{"formula": "Ge4SeS3", "sg": "P-1", "case": "interstitial Ru, an ordered alloy", "xc": "r2SCAN+rVV10", "nearest-neighbor Ru-Ge distance (charge state +2) [Å]": 2.33, "nearest-neighbor Ru-Ge distance (charge state +1) [Å]": 2.38, "nearest-neighbor Ru-S distance (charge state 0) [Å]": 2.37, "nearest-neighbor Ru-S distance (charge state -1) [Å]": 2.34, "nearest-neighbor Ru-S distance (charge state -2) [Å]": 2.32}